C8H14O6S2 (P-1); PBEsol+D3; ΔHf -0.55 eV atom⁻¹